L12 TiPd3 (Pm-3m), -3% biaxial strain in the (111) plane; optPBE-vdW; calculated energy band gap 0.0 eV
YCuSTe (R-3m); DFT-HSE06; calculated energy band gap 1.9 eV
Pb3MgHg2Te6 (Cmmm), at 2 gigapascals; DFT-HSE06; calculated energy band gap 0.0 eV
Ir2RhCo4Ni (P4/mmm); DFT-r2SCAN; calculated energy band gap 0.0 eV
Ga2Sc3N5 (C2/m), +3% biaxial strain in (010), no Poisson relaxation; LAK; calculated energy band gap 1.8 eV
CoNb2O6 (P42/mnm); evGW0@r²SCAN; calculated energy band gap 2.4 eV
MgCd2HgTe4 (P3m1); DFT-HSE06 (remark: doubtful: two programs disagree under PBEsol); calculated energy band gap 1.2 eV
Ta6WPd (I4/mmm); DFT-PBEsol; calculated energy band gap 0.0 eV
Co3Ni3Cu (Cm); DFT-HSE06; calculated energy band gap 0.0 eV
LaFeO3 (Imma); DFT-HSE06; calculated energy band gap 3.7 eV
SrMgSn2Se4 (Cmmm); DFT-HSE06; calculated energy band gap 0.0 eV
ZrGa12 (Fm-3m); HISS; calculated energy band gap 0.0 eV
RuF2Br2 (Cmmm); DFT-HSE06 (remark: not the ground state); calculated energy band gap 2.0 eV
In4GaB2P7 (Imm2), +1% biaxial strain parallel to (010); HSE12; calculated energy band gap 1.3 eV
Ge4SnSTe4 (R-3m); BEEF-vdW; calculated energy band gap 0.3 eV
Mg5PbSSe5 (R3); DFT-HSE06; calculated energy band gap 2.3 eV
Sr2Cu2ZrSe5 (C2/m), -1.5% [010] uniaxial strain; DFT-HSE06; calculated energy band gap 0.6 eV
Co2Al3 (P-3m1), keeping the Co2Ga3 lattice; DFT-HSE06; calculated energy band gap 0.0 eV
schneiderhöhnite (Fe4As5O13); HISS (remark: not the ground state); calculated energy band gap 2.9 eV
Cd5ZnSe5Te (Pmm2); DFT-HSE06; calculated energy band gap 1.3 eV
Ta3N5 (Cmcm), -0.5% biaxial strain in the (100) plane; DFT-HSE06; calculated energy band gap 2.2 eV
Nb7Ru (Im-3m), uniaxial ε_[001] = +4.5%, ε_⊥ = 0; HISS; calculated energy band gap 0.0 eV
CoGe2 (P42/mnm); DFT-HSE06; calculated energy band gap 0.0 eV; vs experiment: CoGe2 (phase not stated): band gap 0 eV (metallic, no gap)
Na2SiMoN4 (I-4); HISS; calculated energy band gap 4.0 eV